AlCrSe$_{3}$ (space group Cmc2$_{1}$) by r2SCAN+rVV10 → calculated layer band gap 1.00 eV, calculated layer least direct gap within one spin 1.39 eV
C2H3O7PU (space group P21/c) by HSE06 hybrid DFT → calculated layer band gap 4.31 eV
C7H7CaNO6 (space group C2/c, No. 15) by HSE06 hybrid DFT → calculated layer band gap 5.23 eV
oxovanadium(V) phosphate (space group C2/m) by HSE06 hybrid DFT → calculated layer band gap 3.30 eV
BrClOV (space group C2) by r2SCAN+U+rVV10 → calculated layer band gap 1.92 eV, calculated layer least direct gap 1.93 eV
InAsS3 (space group Cmc21) by HSE06 hybrid DFT → calculated layer band gap 1.67 eV
InSe$_{3}$Y (space group R3m) by r2SCAN+rVV10 → calculated layer band gap 0.76 eV
AgP$_{2}$Se$_{6}$V (space group P1) by HSE06 hybrid DFT → calculated layer band gap 1.63 eV
C16H20CoMo6N6O22 (space group P-1) by HSE06 hybrid DFT → calculated layer band gap 2.75 eV
Ba$_{5}$H$_{2}$O$_{6}$ (space group P$\bar{3}$m1) by HSE06 hybrid DFT → calculated layer band gap 3.69 eV
SnF2 (space group P-3m1) by HSE06 hybrid DFT → calculated layer band gap 4.38 eV
AsS$_{2}$Te (space group P1) by HSE06 hybrid DFT → calculated layer band gap 2.85 eV
Cu$_{2}$S$_{3}$Ti (space group P2$_{1}$/m) by HSE06 hybrid DFT → calculated layer band gap 1.26 eV
Cd3ZnCl8 (space group R-3m) by HSE06 hybrid DFT → calculated layer band gap 5.52 eV
FeS (space group Cmme) by r2SCAN+rVV10 → calculated layer band gap 0.69 eV
VSe2 (space group Fmm2) by HSE06 hybrid DFT → calculated layer band gap 0.93 eV